Calculated properties

Q: What does HSE06 give for KDySe2 (R-3m) (remark: 4f levels left out)?
A: The calculated lowest direct bandgap is 3.58 eV.

Q: What does HSE06 give for Tb₃NS₃ (Pnma) (remark: 4f levels left out)?
A: The calculated lowest direct bandgap is 2.17 eV.